Computed values

We ran optB88-vdW//rev-vdW-DF2 on the reaction iPr-amd* → CH3CH(CH3)NC(CH2)NCH(CH3)CH3* + H* on Al/Cu-terminated η2-CuAl(001) (axes b < c < a) (iPr-amd: N,N'-diisopropylacetamidinate) (remark: not checked against measurements) and found that its reaction energy (each species adsorbed separately) is 0.31 eV. We ran ωB97M-V on a saddle from the learned potential OrbMol-v2 on the vapor-phase conversion of W(CO)<sub>5</sub> into WH(GeH<sub>3</sub>)(CO)<sub>5</sub> via GeH<sub>4</sub> oxidative addition (remark: not checked against measurements; DFT didn't confirm this saddle) and found that its transition-state electronic energy relative to the separated reactants (singlet path, step 2 of 2) is 169.0 kJ/mol. When Ag substituting for Cu at the Σ5 (310)[001] symmetric tilt grain boundary in θ-CuAl2 (one solute atom per 0.91 nm²) is calculated with RPBE (remark: not checked against measurements), the segregation energy from a substitutional site in bulk CuAl2 (negative if bound) (most stable site) is -0.07 eV. When the reaction HCOOH* → HCO* + OH* on Rh(211) precovered with 1.7 (MeCp) per nm² (surface cell area 1.78 nm²) is calculated with rev-vdW-DF2 (remark: this method missed its lab check on clean surfaces' barriers; the layer rearranges into a lower form than its reference; the layer has a lower arrangement that the search missed), the reverse activation barrier from the separately adsorbed products is 1.12 eV. When the band of the O-H stretch of hydrogen-bonded OH bonded to Si (the higher in wavenumber of 2 such; one mode per cell) at the reacting site after the step O-SiMe3* + SiH2(NEt2)2 → O-SiH2(NEt2)* + SiMe3(NEt2) (earlier: SiMe3(NMe2) binds at O-H and loses NMe2 as HNMe2) on (101) surface of α-cristobalite SiO<sub>2</sub> with 4.9 Q³ silanols/nm² (cell area 1.6 nm²) is calculated with r2SCAN+rVV10 (remark: the product may have lower forms), the mean length of the stretching bonds is 0.975 Å, the Cartesian force constant between the bond's two atoms (along the bond) is 44.0 eV/Å² and the hydrogen-bond length from H to O is 2.06 Å. When a Zn monomer on W(211) is calculated with GGA-PBEsol (remark: the same calculation in r2SCAN+rVV10 missed its lab check on barriers), the hopping diffusion barrier in the easiest direction is 0.337 eV and the hopping diffusion barrier in the second easiest direction is 0.981 eV. We ran PBEsol on HSE06 geometries on a Co interstitial in α-Al<sub>2</sub>O<sub>3</sub> (charge +2, spin 3/2, about Ci symmetry, nucleus: Al with 6 O at 1.82 to 1.99 Å and 1 Co at 2.25 Å, 2.25 Å from the atom with the most spin, mean of 2 alike) and found that its quadrupole coupling eQVzz/h of ²⁷Al is -2.92 MHz and its net spin on the atom (in its Voronoi cell) is -0.008 electrons. When the reaction Pt(MeCp)(CH3)3* + O* → Pt(CH3)3* + cyclo[C(CH3)(O)CHCHCHCH]* on Pt(111) is calculated with r2SCAN+rVV10//rev-vdW-DF2 (remark: the same calculation in rev-vdW-DF2 missed its lab check; only an estimate, as no saddle converged), the activation barrier from the separately adsorbed reactants is 0.78 eV.